Ti3Mo2SiC4 in P6_3/mmc was studied in r²SCAN, where its formation energy equals -0.68 eV atom⁻¹. Within r²SCAN, ThPdSn in Pnma is found to have a formation energy of -0.86 eV atom⁻¹. NbO(AsO4) in P2_1/c was studied in r²SCAN, where its formation energy equals -2.11 eV atom⁻¹. IrPt4Cu7Au2Ga2 in P2/m was studied in r²SCAN, where its formation energy equals -0.17 eV atom⁻¹. NaRh5P3 in P4/nmm was studied in r²SCAN, where its formation energy equals -0.80 eV atom⁻¹. Within r²SCAN+rVV10, La3AlBr3 in Pm-3m is found to have a formation energy of -1.50 eV atom⁻¹. Sc5Se6S2 in Immm was studied in r²SCAN+rVV10, where its formation energy equals -1.89 eV atom⁻¹. Within r²SCAN+rVV10, SrLaTe2 in P4/mmm is found to have a formation energy of -1.91 eV atom⁻¹.